{"compound": "OH on S's site in free-standing monolayer WSSe (Janus 2H)", "method": "r²SCAN+rVV10", "remark": "not checked against measurements", "formation energy when neutral (from O2 gas, H2 gas and α-S) [eV]": 0.08}
{"compound": "hexafluorobutadiene adsorbed on chlorinated monoclinic HfO2(-111), with 2.3 terminal Cl and 6.9 bridging Cl per nm²", "system": "coverage 0.76 per nm², intact", "method": "RPBE-D3//r²SCAN+rVV10", "remark": "not checked against measurements", "adsorbate binding energy E_b (more negative = stronger binding) [eV]": -0.31}
{"compound": "(101) face of alpha-cristobalite SiO₂ carrying 4.9 hydroxyls per square nanometre as single silanols", "system": "C atom (in a molecule with no bond to the surface; bonded to H, C and 2 Co) of intact adsorbed dicobalt hexacarbonyl tert-butylacetylene, coverage 0.61 per nm²", "method": "r²SCAN+rVV10", "bonded C–H distance [angstrom]": 1.08, "C-C bond distance [angstrom]": 1.34, "minimum C–Co bond length [angstrom]": 1.94, "d_max(C–Co) [angstrom]": 1.95, "Δz above the uppermost heavy atom of the adsorbate-free surface [angstrom]": 1.6}
{"compound": "monoclinic ZrO2", "space_group": "P21/c", "system": "Ge on Zr's site next to Hf on Zr's site, charge +1, spin 1/2, about C1 symmetry, nucleus: O with 1 Hf at 2.13 Å and 2 Zr at 2.21 to 2.22 Å, with the most spin", "method": "r²SCAN on HSE06 geometries", "remark": "in a test radical the isotropic part was over 25% off the all-electron value", "¹⁷O A_iso [MHz]": -87.9, "axial component of the ¹⁷O hyperfine tensor, (A∥ − A_iso)/2 [MHz]": -107}
{"compound": "Si(111)-(2×2) in the adatom/rest-atom reconstruction, adsorbate-free", "system": "etch step CH3Cl(g) → CH3 (on 1 Si) + Cl (on 1 Si) (CH3Cl breaking its C-Cl bond), 1.54 nm² cell", "method": "RPBE//r²SCAN+rVV10", "remark": "not checked against measurements", "adsorption energy before reaction (negative if bound) [eV]": 0.12, "product energy with respect to the separated reactants [eV]": -2.76}
{"compound": "elementary step CH₃OH* → CH₃O* + H* on I-covered Mo(110) with 6.2 preadsorbed I atoms per nm²", "system": "1.12 nm² cell", "method": "harmonic transition-state theory on rev-vdW-DF2", "remark": "this method missed its lab check on clean surfaces' barriers", "log10 of the rate constant of the forward reaction in s⁻¹ at 200 °C": 11.0, "log10 of the rate constant of the forward reaction in s⁻¹ at 300 °C": 11.4, "log10 of the rate constant of the forward reaction in s⁻¹ at 400 °C": 11.7, "common logarithm of the rate constant of the back reaction in s⁻¹ per site, at 300 °C and unit coverages": -0.6}
{"compound": "4H-SiC", "space_group": "P6₃mc, no. 186", "system": "P_{Si}-B_{Si} associate, 4H polytype, charge 0, Cs symmetry, local vibrational mode: the highest of 3 found about its light atoms, mostly of atoms other than the defect's P and B, in a phonon gap", "method": "r2SCAN meta-GGA", "remark": "the defect has a further local mode, which wasn't calculated", "squared amplitude of the normalised mass-weighted eigenvector on a C atom 1.82 Å from the defect P, larger of 2 such values": 0.28, "fraction of the mode's kinetic energy on a C atom 1.82 Å from the defect's P atom (smaller fraction of 2 such atoms)": 0.27, "mode KE fraction on one C (1.85 Å from defect P)": 0.14}
{"compound": "reaction SiH₃CH₃* → CH₃* + SiH₃* on Si-terminated tetragonal WSi₂(112) precovered with 8.0 Cl per nm²", "system": "1.24 nm² cell", "method": "r²SCAN+rVV10//rev-vdW-DF2", "remark": "the same calculation in rev-vdW-DF2 missed its lab check on clean surfaces' barriers; the layer has a lower arrangement that the search missed; the surface itself rearranges; counts from the reactant's rearranged layer; the top may be too high, as its layer is in a higher form than the reactant's; may include a further rebuilding of the surface; only an estimate, as no saddle converged", "saddle-point energy with respect to the gaseous reactant [eV]": 2.87, "coverage-induced shift of the transition-state energy from its clean-surface value, both relative to the gas phase [eV]": 2.00}